Calculated properties

Formula  Case  Method  Remark  Result
(111)-oriented silicon with its outermost atoms capped 1:1 by OH  surface O atom (bonded to 2 H and Si; donating an H bond to Br, donating an H bond to O; 0.1 Å below the adsorbate-free surface's top heavy atom) beside reacted HBr (split into Br (with no bond to the surface) and H (on O)), surface coverage 0.87 nm⁻²  r²SCAN+rVV10  an idealized termination; other products may be lower  minimum O–H bond length 0.99 angstrom; distance from O to its farthest bonded H neighbor 1.08 angstrom; O–Si bond length 1.78 angstrom; H···O hydrogen-bond length (as donor) 1.95 angstrom; H···Br hydrogen-bond length (as donor) 1.86 angstrom
dissociation of adsorbed HCOOH into adsorbed HCO and OH on Mo(110) with 2.3 cyclopentadienyl (Cp) per nm² already adsorbed  1.75 nm² of surface per periodic cell  r²SCAN+rVV10//rev-vdW-DF2  the same calculation in rev-vdW-DF2 missed its lab check on clean surfaces' barriers  activation energy from the adsorbed reactant 0.21 eV; activation energy of the reverse reaction from the separately adsorbed products 1.64 eV